First-principles data

We ran r2SCAN on Zr₄HfTaMo₂C₈ (space group C2/m) (+2% biaxial strain in the (001) plane) and found that its electronic density of states near the Fermi level (within about 0.4 eV) is 0.344 states/eV per atom, its E_strained − E_unstrained is 16.17 meV per atom and its half-trace of the in-plane stress tensor (compression negative) is 10.63 GPa.

When InCr₄NiSe₈ (space group F4̄3m) is calculated with BEEF-vdW (remark: doubtful), the electronic density of states near the Fermi level (within about 0.4 eV) is 0.399 states/eV per atom, the degree of spin polarisation around E_F is 78.42 % and the largest local magnetic moment (spin contribution) is 3.027 Bohr magnetons.

We ran MS1 on YSn₃ (space group P4/mmm) and found that its electronic density of states near the Fermi level (within about 0.4 eV) is 0.482 states/eV per atom.

When Fe₂AgGa₃ (space group P4/mmm) (spins alternating (100) planes) is calculated with PBEsol, the electronic density of states near the Fermi level (within about 0.4 eV) is 0.846 states/eV per atom, the largest local magnetic moment (spin contribution) is 0.491 Bohr magnetons and the energy difference E − E(FM start) is 6.09 meV per Fe atom.